Calculated properties

| Compound | Space group | Functional | ΔE$_{mix}$ vs. P42/mnm InAs and P42/mnm GaAs [meV/atom] |
|---|---|---|---|
| ordered In$_{0.75}$Ga$_{0.25}$As | Amm2 | PET-OMat-S+D3(BJ) (machine-learned potential) | 14.49 |